Calculated properties

[HSE06-D3//r2SCAN+rVV10] SiMe3(OH) adsorbed on α-cristobalite SiO2(101) with 4.9 single silanols per nm², coverage 0.61 × 10¹⁴ cm⁻², molecular state (remark: the same calculation in r2SCAN+rVV10 missed its lab check): adsorption energy E_ads (negative = exothermic) = -0.99 eV
[HSE06-D3//r2SCAN+rVV10] HCHO/Si(111):H, with each top-layer Si bonded to a single H, coverage 0.87 × 10¹⁴ cm⁻², molecular state (remark: not checked against measurements): adsorption energy E_ads (negative = exothermic) = -0.17 eV
[RPBE//rev-vdW-DF2] NO/Ru(10-11) adsorption system (remark: the same calculation in rev-vdW-DF2 missed its lab check): E_ads (negative if bound) = -2.15 eV, ΔE_f (vs. NH3(g), H2O(g), H2(g)) = 1.94 eV
[RPBE-D3//r2SCAN+rVV10] acetic acid adsorbed on bare hexagonal La2O3(0001), coverage 0.83 × 10¹⁴ cm⁻², molecular state (remark: at best metastable, as a reacted form is lower in r2SCAN+rVV10): adsorption energy E_ads (negative = exothermic) = -0.40 eV
[vdW-DF2] Pt(MeCp)Me3 adsorbed on bare Rh(111), coverage 1.01 × 10¹⁴ cm⁻², molecular state (remark: the same calculation in r2SCAN+rVV10 missed its lab check; partly dissociated, with a bond stretched by over 18%): adsorption energy E_ads (negative = exothermic) = -0.76 eV
[r2SCAN+rVV10//rev-vdW-DF2] cyclo[C(CH2)CHCHCHCH] adsorbed on Al/Sc-terminated Al3Sc(111) precovered with 12.1 N per nm², surface cell area 1.16 nm² (remark: the same calculation in rev-vdW-DF2 missed its lab check on clean surfaces; the surface itself rearranges; the layer rearranges into a lower form than its reference; the layer has a lower arrangement that the search missed; may include a further rebuilding of the surface): E_ads (negative if bound) = -3.78 eV, ΔΔE_ads vs. clean surface (positive = weaker binding) = -1.16 eV
[HSE06-D3//r2SCAN+rVV10] Si2H6 adsorbed on amorphous Al2O3 with 7.2 OH per nm², coverage 0.90 per nm², intact (remark: not checked against measurements; one small patch, and a learned potential made the glass; the surface is metastable, as it has a lower form): adsorption energy E_ads (negative = exothermic) = -0.72 eV
[optB88-vdW//rev-vdW-DF2] SiF3I adsorbed on the Si-terminated (10-11) surface of hexagonal MoSi2 (remark: the same calculation in rev-vdW-DF2 missed its lab check): E_ads (negative if bound) = -0.44 eV, reaction energy of formation from gaseous HF, SiH4, HI and H2 = -5.04 eV